hydroxylated α-cristobalite SiO₂(101) with 4.9 single silanols per nm², reaction O-SiH(NMe2)2* + NH3 → O-SiH(NH2)(NMe2)* + HNMe2 (co-reactant's ligand exchange; following O-H* + SiH(NMe2)3 → O-SiH(NMe2)2* + HNMe2; the grafted Si is bonded to one O of the surface), surface supercell of 1.63 nm²
functional: HSE06-D3(BJ)//r2SCAN+rVV10
remark: r2SCAN+rVV10 missed its lab check on barriers; a higher saddle may lie on the way; the saddle covers only a later part of the step; the saddle covers only part of the step; the saddle may be that of another motion
reverse barrier (largest rise from a minimum to a saddle): 0.55 eV